Computed values

According to DFT-r2SCAN, a (2 1 0) slab of PtRaP (space group P2$_{1}$3) has an electron work function of 2.59 eV. At the r²SCAN+rVV10 level, the (211) surface of ZrRh (space group Pm-3m) shows an electron work function of 3.73 eV. At the DFT-r2SCAN level, a (2 1 1) slab of Cr3Si-type BeMo$_{3}$ shows an electron work function of 4.11 eV. At the r²SCAN+rVV10 level, a (0 0 1) slab of Th$_{2}$Ge$_{2}$Sb (space group I4/mmm) shows an electron work function of 3.70 eV. At the DFT-r2SCAN level, a (1 0 0) slab of Nb$_{5}$SiSb$_{2}$ (space group I4/mcm) shows an electron work function of 4.12 eV. According to r²SCAN+rVV10, a (1 5 0) slab of InBa$_{2}$N (space group Cmcm) has an electron work function of 2.23 eV. At the DFT-r2SCAN level, a (10$\bar{1}$1) slab of delafossite RhCuO$_{2}$ shows an electron work function of 5.62 eV. At the DFT-r2SCAN level, a (0 0 1) slab of Ni$_{2}$SrAs$_{2}$ (space group I4/mmm) (no spin) shows an electron work function of 1.94 eV. According to DFT-PBE, a (0001) slab of Re$_{2}$Sc (space group P6$_{3}$/mmc) has an electron work function of 3.00 eV. According to DFT-r2SCAN, a (1 1 0) slab of Pd$_{2}$CaBa$_{2}$ (space group P4/mbm) has an electron work function of 2.43 eV. According to DFT-r2SCAN, a (0 0 1) slab of Th$_{2}$CN (space group I4$_{1}$/amd) has an electron work function of 1.71 eV. At the DFT-r2SCAN level, a (1 0 1) slab of Ru$_{2}$ThB$_{2}$ (space group Fddd) shows an electron work function of 4.00 eV. At the DFT-r2SCAN level, the (20-21) surface of PtGa (space group P63/mmc) shows an electron work function of 4.50 eV. According to DFT-r2SCAN, the (101) surface of ReRh (space group Pmma) has an electron work function of 4.72 eV. At the r²SCAN+rVV10 level, a (1 2 0) slab of PdBa$_{3}$O (space group Pnma) shows an electron work function of 2.35 eV. According to DFT-PBE, a (0 0 1) slab of Be$_{2}$PtNi$_{2}$ (space group P4/nmm) (no spin) has an electron work function of 5.62 eV.